K3V5O14 (P31m), electrons | r2SCAN with spin–orbit coupling | S (900 K, doping 1e+18 cm⁻³) -781 μV/K | S (900 K, doping 1e+19 cm⁻³) -582 μV/K | S (900 K, doping 1e+20 cm⁻³) -384 μV/K | S (900 K, doping 1e+21 cm⁻³) -182 μV/K
Cd2TeS (R3m), electrons | HSE06 with spin–orbit coupling | S (900 K, doping 1e+18 cm⁻³) -312 μV/K | S (900 K, doping 1e+19 cm⁻³) -205 μV/K | S (900 K, doping 1e+20 cm⁻³) -76 μV/K
SiO2 (Cmc21), electrons | r2SCAN with spin–orbit coupling | S (900 K, doping 1e+18 cm⁻³) -565 μV/K | S (900 K, doping 1e+19 cm⁻³) -368 μV/K | S (900 K, doping 1e+20 cm⁻³) -178 μV/K
Ca2Ga2SiO8H2 (I-42m, tetragonal), holes | r2SCAN with spin–orbit coupling (remark: The holes are so heavy that they may hop rather than move in bands, which the calculation assumes) | S (900 K, doping 1e+18 cm⁻³) 854 μV/K | S (900 K, doping 1e+19 cm⁻³) 655 μV/K | S (900 K, doping 1e+20 cm⁻³) 457 μV/K | S (900 K, doping 1e+21 cm⁻³) 257 μV/K
kieserite (MgSO4·H2O), holes | r2SCAN with spin–orbit coupling (remark: The holes are so heavy that they may hop rather than move in bands, which the calculation assumes) | S (900 K, doping 1e+18 cm⁻³) 866 μV/K | S (900 K, doping 1e+19 cm⁻³) 667 μV/K | S (900 K, doping 1e+20 cm⁻³) 469 μV/K | S (900 K, doping 1e+21 cm⁻³) 273 μV/K
cesium yttrium zinc selenide CsYZnSe3 (Cmcm, orthorhombic), electrons | HSE06 with spin–orbit coupling | S (900 K, doping 1e+18 cm⁻³) -635 μV/K | S (900 K, doping 1e+19 cm⁻³) -437 μV/K | S (900 K, doping 1e+20 cm⁻³) -244 μV/K | S (900 K, doping 1e+21 cm⁻³) -90 μV/K
cesium gold telluride CsAuTe (Pmma, orthorhombic), electrons | HSE06 with spin–orbit coupling | S (900 K, doping 1e+18 cm⁻³) -519 μV/K | S (900 K, doping 1e+19 cm⁻³) -322 μV/K | S (900 K, doping 1e+20 cm⁻³) -142 μV/K
strontium zinc hafnium nitride SrZnHf2N4 (Cmcm, orthorhombic), holes | HSE06 with spin–orbit coupling | S (900 K, doping 1e+18 cm⁻³) 730 μV/K | S (900 K, doping 1e+19 cm⁻³) 532 μV/K | S (900 K, doping 1e+20 cm⁻³) 341 μV/K | S (900 K, doping 1e+21 cm⁻³) 170 μV/K
GeSbS (Pnna), holes | HSE06 with spin–orbit coupling | S (900 K, doping 1e+18 cm⁻³) 766 μV/K | S (900 K, doping 1e+19 cm⁻³) 568 μV/K | S (900 K, doping 1e+20 cm⁻³) 370 μV/K | S (900 K, doping 1e+21 cm⁻³) 177 μV/K
NaCl-type dysprosium monoarsenide, holes | HSE | S (900 K, doping 1e+18 cm⁻³) -13 μV/K | S (900 K, doping 1e+19 cm⁻³) -13 μV/K | S (900 K, doping 1e+20 cm⁻³) -9 μV/K | S (900 K, doping 1e+21 cm⁻³) 32 μV/K
C6H16N2O10Te2V2 (P-1, triclinic), electrons | HSE06 with spin–orbit coupling | S (900 K, doping 1e+18 cm⁻³) -746 μV/K | S (900 K, doping 1e+19 cm⁻³) -548 μV/K | S (900 K, doping 1e+20 cm⁻³) -349 μV/K | S (900 K, doping 1e+21 cm⁻³) -144 μV/K
BaAg2SnSe3S (P1), electrons | r2SCAN with spin–orbit coupling (remark: The undoped crystal's own electrons and holes change the coefficient by 10 μV/K or more up to 10¹⁸ per cm³ at 600 K and up to 10¹⁹ at 900 K, and the second set's often at heavier doping and lower temperature too. Those values hang on the gap, and on giving electrons and holes the same relaxation time. r2SCAN usually makes a gap too narrow. HSE06 gives these bands a gap of 0.98 eV) | S (900 K, doping 1e+18 cm⁻³) -159 μV/K | S (900 K, doping 1e+19 cm⁻³) -307 μV/K | S (900 K, doping 1e+20 cm⁻³) -165 μV/K | S (900 K, doping 1e+21 cm⁻³) -81 μV/K